{"formula": "low quartz (SiO2)", "case": "Os at the Si position (OsSi), ground-state structure at each charge state q", "xc": "hybrid DFT (HSE06)", "remark": "not checked against measurements", "relaxation volume (charge +1, Fermi level at the valence band top) [Å³]": 5.6, "relaxation volume (charge +1, Fermi level at the conduction band bottom) [Å³]": 22.4}
{"formula": "monoclinic ZrO2", "sg": "P2_1/c, No. 14", "case": "F–Ge complex (F_i–Ge_Zr), ground-state structure at each charge state q", "xc": "hybrid DFT (HSE06)", "remark": "not checked against measurements", "relaxation volume (charge -1, Fermi level at the valence band top) [Å³]": -2.9, "relaxation volume (charge -1, Fermi level at the conduction band bottom) [Å³]": -2.3, "slope of the formation energy with tensile biaxial strain in the (001) plane (charge -1, Fermi level at the valence band top) [meV/%]": 132, "slope of the formation energy with tensile strain under uniaxial stress along [100] (charge -1, Fermi level at the valence band top) [meV/%]": 102}
{"formula": "diamond cubic Si", "sg": "Fd-3m, No. 227", "case": "Li–Al complex (Li_i–Al_Si), ground-state structure at each charge state q", "xc": "DD-r2SCAN", "relaxation volume (charge 0) [Å³]": 10.8, "slope of the formation energy with tensile biaxial strain in the (001) plane (charge 0) [meV/%]": -84, "slope of the formation energy with tensile strain under uniaxial stress along [110] (charge 0, minimum over orientations) [meV/%]": -46, "slope of the formation energy with tensile strain under uniaxial stress along [110] (charge 0, maximum over orientations) [meV/%]": -33}
{"formula": "HfO2", "sg": "Pca21", "case": "F on O's site next to Ti on Hf's site, in its lowest form at each charge", "xc": "DFT (r2SCAN)", "remark": "not checked against measurements", "relaxation volume (charge +1, Fermi level at the valence band top) [Å³]": -3.7, "relaxation volume (charge +1, Fermi level at the conduction band bottom) [Å³]": -1.9, "slope of the formation energy with tensile biaxial strain in the (001) plane (charge +1, Fermi level at the valence band top) [meV/%]": 67, "slope of the formation energy with tensile strain under uniaxial stress along [100] (charge +1, Fermi level at the valence band top) [meV/%]": -13}
{"formula": "4H-SiC", "case": "H–B complex (H_i–B_C), ground-state structure at each charge state q", "xc": "hybrid DFT (HSE06)", "remark": "the pair may not be bound; not checked against measurements", "relaxation volume (charge -2, Fermi level at the valence band top) [Å³]": 8.3, "relaxation volume (charge -2, Fermi level at the conduction band bottom) [Å³]": 7.6, "slope of the formation energy with tensile biaxial strain in the (001) plane (charge -2, Fermi level at the valence band top) [meV/%]": -119, "slope of the formation energy with tensile strain under uniaxial stress along [100] (charge -2, Fermi level at the valence band top, minimum over orientations) [meV/%]": -54, "slope of the formation energy with tensile strain under uniaxial stress along [100] (charge -2, Fermi level at the valence band top, maximum over orientations) [meV/%]": -33}
{"formula": "wurtzite GaN", "sg": "P63mc", "case": "B on Ga's site next to F on N's site, in its lowest form at each charge", "xc": "hybrid DFT (HSE06)", "remark": "not checked against measurements", "relaxation volume (charge +2, Fermi level at the valence band top) [Å³]": -3.9, "relaxation volume (charge +2, Fermi level at the conduction band bottom) [Å³]": 8.3, "slope of the formation energy with tensile biaxial strain in the (001) plane (charge +2, Fermi level at the valence band top) [meV/%]": -28, "slope of the formation energy with tensile strain under uniaxial stress along [100] (charge +2, Fermi level at the valence band top, minimum over orientations) [meV/%]": -47, "slope of the formation energy with tensile strain under uniaxial stress along [100] (charge +2, Fermi level at the valence band top, maximum over orientations) [meV/%]": 66}
{"formula": "Al", "sg": "Fm-3m, No. 225", "case": "substitutional In dopant (InAl)", "xc": "DFT (r2SCAN)", "relaxation volume (216-site supercell) [Å³]": 10.1, "distance from the defect atom to the nearest Al atom [Å]": 2.90}
{"formula": "alpha-Al2O3", "sg": "R-3c, No. 167", "case": "H–Ge complex (H_i–Ge_Al), ground-state structure at each charge state q", "xc": "DFT (r2SCAN)", "remark": "not checked against measurements", "relaxation volume (charge 0) [Å³]": 6.4, "slope of the formation energy with tensile biaxial strain in the (001) plane (charge 0) [meV/%]": -307, "slope of the formation energy with tensile strain under uniaxial stress along [100] (charge 0) [meV/%]": -108}
{"formula": "wurtzite ZnO", "sg": "P6_3mc, No. 186", "case": "Zn-site vacancy (VZn), ground-state structure at each charge state q", "xc": "hybrid DFT (HSE06)", "remark": "not checked against measurements", "relaxation volume (charge -1, Fermi level at the valence band top) [Å³]": 2.9, "relaxation volume (charge -1, Fermi level at the conduction band bottom) [Å³]": 0.3, "slope of the formation energy with tensile biaxial strain in the (001) plane (charge -1, Fermi level at the valence band top) [meV/%]": -21, "slope of the formation energy with tensile strain under uniaxial stress along [100] (charge -1, Fermi level at the valence band top, minimum over orientations) [meV/%]": -10, "slope of the formation energy with tensile strain under uniaxial stress along [100] (charge -1, Fermi level at the valence band top, maximum over orientations) [meV/%]": -4}
{"formula": "Cu", "sg": "Fm-3m", "case": "Zr on Cu's site next to a vacancy of Cu, in the lowest form on its migration path", "xc": "RPBE", "remark": "the same calculation in PBEsol missed its lab check", "relaxation volume [Å³]": 6.1}
{"formula": "CuAu-type In0.5Ga0.5As", "case": "H–vacancy complex (H_i–V_Ga), atomically ordered alloy, global-minimum geometry for each charge state q", "xc": "DFT (r2SCAN)", "remark": "not checked against measurements", "relaxation volume (charge -1, Fermi level at the valence band top) [Å³]": -6.0, "relaxation volume (charge -1, Fermi level at the conduction band bottom) [Å³]": -21.4, "slope of the formation energy with tensile biaxial strain in the (001) plane (charge -1, Fermi level at the valence band top) [meV/%]": 15, "slope of the formation energy with tensile strain under uniaxial stress along [100] of the tetragonal cell (charge -1, Fermi level at the valence band top, minimum over orientations) [meV/%]": -4, "slope of the formation energy with tensile strain under uniaxial stress along [100] of the tetragonal cell (charge -1, Fermi level at the valence band top, maximum over orientations) [meV/%]": 19}
{"formula": "wurtzite AlN", "case": "vacancy–B complex (VAl–BAl), ground-state structure at each charge state q", "xc": "DD-r2SCAN", "remark": "not checked against measurements", "relaxation volume (charge -2, Fermi level at the valence band top) [Å³]": -4.4, "relaxation volume (charge -2, Fermi level at the conduction band bottom) [Å³]": -18.5, "slope of the formation energy with tensile biaxial strain in the (001) plane (charge -2, Fermi level at the valence band top) [meV/%]": -167, "slope of the formation energy with tensile strain under uniaxial stress along [100] (charge -2, Fermi level at the valence band top, minimum over orientations) [meV/%]": -89, "slope of the formation energy with tensile strain under uniaxial stress along [100] (charge -2, Fermi level at the valence band top, maximum over orientations) [meV/%]": -38}